With DFT (r2SCAN), we obtain for ZrTiPt2Si2 (Pmc21) (remark: doubtful: the average over energy may be far from the value at the Fermi level itself, and can even change the other way) a density of states within about 0.4 eV of the Fermi level of 0.323 states/eV per atom.
With hybrid DFT (HSE06), we obtain for titanium at the zirconium position in monoclinic ScZr4 (No. 12) (substituted fraction x = 1/24) a density of states within about 0.4 eV of the Fermi level of 1.112 states/eV per atom.
With DFT (PBEsol), we obtain for antimony at the silicon position (6-fold site) in trigonal Zr2Ni12Si7 (No. 147) (substituted fraction x = 1/14) a density of states within about 0.4 eV of the Fermi level of 0.541 states/eV per atom.
With r²SCAN+rVV10, we obtain for hexagonal SrNi2Al9 (No. 191) a density of states within about 0.4 eV of the Fermi level of 0.325 states/eV per atom.
Calculations on oxygen at the fluorine position in trigonal Rb2NbF6 (No. 164) (substituted fraction x = 1/18) with DFT (r2SCAN) (remark: doubtful: the cells may differ in a second way, such as a distortion that only some of them made, so their differences needn't come from the stated change) yield a density of states within about 0.4 eV of the Fermi level of 0.023 states/eV per atom.
Calculations on gold at the silver position in hexagonal La2PdAgGe2 (No. 187) (dopant: Au, 25%) with TASK (remark: doubtful) yield a density of states within about 0.4 eV of the Fermi level of 0.432 states/eV per atom.
Calculations on tantalum at the vanadium position in tetragonal HfTiV2Ge2 (No. 107) (substituted fraction x = 1/10) with DFT-LDA yield a density of states within about 0.4 eV of the Fermi level of 0.632 states/eV per atom.
With DFT (PBEsol), we obtain for SrYPd2 (Pm) (remark: doubtful: it relaxed to a cell whose proportions differ from the given one's by over 8%) a density of states within about 0.4 eV of the Fermi level of 0.540 states/eV per atom and an energy of mixing from YPd and SrPd in the Cmcm structure of 61.66 meV/atom.
With DFT (PBEsol), we obtain for Ag substituting for Mg in MgTi3C (Pm-3m) (1 in 7) a density of states within about 0.4 eV of the Fermi level of 0.664 states/eV per atom.
With hybrid DFT (HSE06), we obtain for neutral antisite germanium on the silicon sublattice (site 4 of 4) in monoclinic Ge7Si4C (No. 8) (simulation box of 36 atoms) a density of states within about 0.4 eV of the Fermi level of 0.040 states/eV per atom.
Calculations on a neutral Al vacancy in V3Mn2Al2 (R-3m) (28-atom cell) with MGGAC (remark: doubtful) yield a density of states within about 0.4 eV of the Fermi level of 0.586 states/eV per atom and a largest spin moment on one atom of 3.314 μB.
With DFT (r2SCAN), we obtain for tin at the gallium position in hexagonal Ta4ZnGaC2 (No. 187) (substituted fraction x = 1/4) a density of states within about 0.4 eV of the Fermi level of 0.370 states/eV per atom.
With DFT (PBEsol), we obtain for zinc at the palladium position (4-fold site) in orthorhombic MgLa2Pd3As4 (No. 21) (substituted fraction x = 1/9) a density of states within about 0.4 eV of the Fermi level of 0.304 states/eV per atom.
Calculations on Nb substituting for Mo (site 2 of 2) in Mo2Ru3Co3 (P-6m2) (1 in 6) with AM05 yield a density of states within about 0.4 eV of the Fermi level of 1.048 states/eV per atom.
Calculations on P substituting for C in Ti2C (I41/amd) (1 in 8) with hybrid DFT (HSE06) yield a density of states within about 0.4 eV of the Fermi level of 0.356 states/eV per atom.
With DFT (PBEsol), we obtain for a neutral Ni vacancy (3-fold site) in Ti4NbNi3Ge4 (Pm) (24-atom cell) a density of states within about 0.4 eV of the Fermi level of 0.727 states/eV per atom.